Calculated properties

Within r2SCAN+SOC, a Ti-on-Ta substitution in TaCu3Zn2 (space group P4/mmm, #123) (1 in 4) is found to have an electronic DOS in a window of about ±0.4 eV centered on the Fermi energy of 0.435 states/eV per atom. Within r2SCAN, a Co-on-Ir substitution in Cu3Au-type VIr3 (1 in 24) is found to have an electronic DOS in a window of about ±0.4 eV centered on the Fermi energy of 0.589 states/eV per atom. Within LDA, Mg substituting for In in Sc3Zn2In (space group P4/mmm) (25% Mg) is found to have an electronic DOS in a window of about ±0.4 eV centered on the Fermi energy of 0.820 states/eV per atom. Within HSE06, a Mo-on-Co substitution in PtCoO2 delafossite (1 in 7) is found to have an electronic DOS in a window of about ±0.4 eV centered on the Fermi energy of 0.092 states/eV per atom, a spin polarization near the Fermi level of 11.64 %, a total magnetic moment per cell of 2.923 μB and a maximum spin magnetic moment on a single atom of 1.771 μB. Within LDA, a Sb-on-W substitution (site 1 of 2) in SnW2MoS8 (space group Pmm2, #25) (1 in 4) is found to have an electronic DOS in a window of about ±0.4 eV centered on the Fermi energy of 0.325 states/eV per atom. Within r2SCAN+D3(BJ), neutral interstitial Y in Y4CNSe2 (space group P2/m, #10) (32-atom cell) is found to have an electronic DOS in a window of about ±0.4 eV centered on the Fermi energy of 0.282 states/eV per atom. Within LDA, FeAl6 (space group Cmcm) is found to have an electronic DOS in a window of about ±0.4 eV centered on the Fermi energy of 0.340 states/eV per atom. A Cu-on-Ge substitution in Ca3ZnAl3Ge2 (space group P31m, #157) (1 in 6) was studied in HSE06, where its electronic DOS in a window of about ±0.4 eV centered on the Fermi energy equals 0.271 states/eV per atom. A neutral La monovacancy (14-fold site) in Mg5La6Ag (space group Cmmm, #65) (36-atom cell) was studied in HSE06, where its electronic DOS in a window of about ±0.4 eV centered on the Fermi energy equals 0.861 states/eV per atom. Within BEEF-vdW, a Ta-on-W substitution in ScWF6 (space group Fm-3m, #225) (1 in 4) (remark: doubtful: a missing or small moment may come from starting with too little spin, or none) is found to have an electronic DOS in a window of about ±0.4 eV centered on the Fermi energy of 0.934 states/eV per atom. A neutral C interstitial in Sc8C2O (space group C2/m) (33-atom cell) was studied in PBEsol, where its electronic DOS in a window of about ±0.4 eV centered on the Fermi energy equals 0.921 states/eV per atom. Within r2SCAN, Pd9Sn2Bi (space group P4/mmm, #123) is found to have an electronic DOS in a window of about ±0.4 eV centered on the Fermi energy of 0.338 states/eV per atom. Within MS-B86bl, a neutral O interstitial in Ti8PdSi2Sb4 (space group C2) (30-atom cell) is found to have an electronic DOS in a window of about ±0.4 eV centered on the Fermi energy of 0.727 states/eV per atom. Sr4Pt2Cu6PbAs7 (space group Cm, #8) (far pair) was studied in rev-vdW-DF2, where its electronic DOS in a window of about ±0.4 eV centered on the Fermi energy equals 0.369 states/eV per atom. A neutral C interstitial defect in Ca2AgAl7 (space group P4mm, #99) (40-atom cell) was studied in r2SCAN, where its electronic DOS in a window of about ±0.4 eV centered on the Fermi energy equals 0.291 states/eV per atom. Within HSE06, Nb4Sn3 (space group I4/mmm, #139) is found to have an electronic DOS in a window of about ±0.4 eV centered on the Fermi energy of 0.445 states/eV per atom. Within AM05, an In-on-Sn substitution in YRh2Sn (space group I4/mmm, #139) (1 in 8) is found to have an electronic DOS in a window of about ±0.4 eV centered on the Fermi energy of 0.453 states/eV per atom. A neutral Cu vacancy (site 4 of 5) in PtCu5 (space group Cm) (36-atom cell) was studied in HSE06, where its electronic DOS in a window of about ±0.4 eV centered on the Fermi energy equals 0.272 states/eV per atom. A Se-on-N substitution in Ti2InN (space group P63/mmc, #194) (1 in 8) was studied in HSE06, where its electronic DOS in a window of about ±0.4 eV centered on the Fermi energy equals 0.383 states/eV per atom. Within rev-vdW-DF2, CaPtGe (space group P213, #198) is found to have an electronic DOS in a window of about ±0.4 eV centered on the Fermi energy of 0.320 states/eV per atom. Within PBEsol, Sc2NS (space group P63/mmc, #194) is found to have an electronic DOS in a window of about ±0.4 eV centered on the Fermi energy of 0.353 states/eV per atom. A neutral Sn-on-Sb antisite in Pd2Sn4Sb (space group R-3m) (28-atom cell) was studied in LDA, where its electronic DOS in a window of about ±0.4 eV centered on the Fermi energy equals 0.460 states/eV per atom. A neutral vanadium-on-Nb antisite in Nb2V5Mo5 (space group C2/m, #12) (36-atom cell) was studied in HSE06, where its electronic DOS in a window of about ±0.4 eV centered on the Fermi energy equals 0.727 states/eV per atom. Within r2SCAN+rVV10, Rh2AgSe4 (space group I41/amd, #141) is found to have an electronic DOS in a window of about ±0.4 eV centered on the Fermi energy of 0.497 states/eV per atom.